GaAs in F-43m, No. 216, ordered alloy with P on 1 of 4 As sites, neutral Ga4As3P cell of symmetry P-43m, in shear on (111) along [11-2], other stresses relaxed / DFT (r2SCAN) / shortest Ga–As bond length at peak stress among bonds present in the unstrained crystal 2.43 Å / maximum Ga–As bond length at peak stress (bonds as defined in the unstrained crystal) 2.58 Å / shortest Ga–P bond length at peak stress among bonds present in the unstrained crystal 2.37 Å / maximum Ga–P bond length at peak stress (bonds as defined in the unstrained crystal) 2.47 Å